Simulation summary

| Compound | System | Theory | Theoretical band gap [eV] |
|---|---|---|---|
| InN | (110) film, about 11 Å thick | GGA-PBE | 0.4 |